## Sc3ZnN in R-3c
DFT-r2SCAN results
electrons per atom (filled shells, Sc 3d): 1.9
band centre from the Fermi level (filled shells, Sc 3d): -1.90 eV
electrons per atom (filled shells, Zn 3d): 9.9
band centre from the Fermi level (filled shells, Zn 3d): -6.88 eV
electrons per atom (filled shells, N 2p): 4.3
band centre from the Fermi level (filled shells, N 2p): -4.30 eV